## tetragonal Ta2Rh (I4/mcm, #140)
PET-OMat-S (machine-learned potential) results
elastic constant C44: 50.76 GPa
Poisson's ratio (Hill average): 0.382
longitudinal speed of sound in a polycrystal: 4.420 km/s
transverse speed of sound in a polycrystal: 1.929 km/s
elastic Debye temperature: 251.0 K

## trigonal HfZr3S3Se5 (P3m1, #156)
MACE-MPA-0+D3(BJ) (machine-learned potential) results
elastic constant C44: 8.99 GPa
Poisson's ratio (Hill average): 0.241

## NaScTe2 (P-3m1)
PET-OMAD-S (machine-learned potential) results
elastic constant C44: 18.29 GPa
Poisson's ratio (Hill average): 0.250
longitudinal speed of sound in a polycrystal: 3.580 km/s
transverse speed of sound in a polycrystal: 2.068 km/s
elastic Debye temperature: 224.8 K

## hexagonal ZrPtAl (P63/mmc, #194)
EAM (force field) results
elastic constant C44: 20.26 GPa
Poisson's ratio (Hill average): 0.388
longitudinal speed of sound in a polycrystal: 4.271 km/s
transverse speed of sound in a polycrystal: 1.825 km/s
elastic Debye temperature: 230.8 K

## tetragonal IrIn6 (P4/mmm, #123)
PET-OMAD-S (machine-learned potential) results
elastic constant C44: 10.13 GPa
Poisson's ratio (Hill average): 0.379
longitudinal speed of sound in a polycrystal: 3.069 km/s
transverse speed of sound in a polycrystal: 1.356 km/s
elastic Debye temperature: 159.1 K

## trigonal InGaSTe (P-3m1, #164)
PBEsol+D3 results
elastic constant C44: 14.51 GPa
Poisson's ratio (Hill average): 0.272

## rhombohedral FrRuF6 (R-3, #148)
HISS results
elastic constant C44: 3.00 GPa
largest spin moment on one atom: 1.966 μB
Poisson's ratio (Hill average): 0.193
longitudinal speed of sound in a polycrystal: 1.687 km/s
transverse speed of sound in a polycrystal: 1.041 km/s
elastic Debye temperature: 125.8 K

## tetragonal Rh2ZnGe (P4/mmm, #123)
MACE-MPA-0 (machine-learned potential) results
elastic constant C44: 54.13 GPa
Poisson's ratio (Hill average): 0.358
longitudinal speed of sound in a polycrystal: 4.919 km/s
transverse speed of sound in a polycrystal: 2.313 km/s
elastic Debye temperature: 322.6 K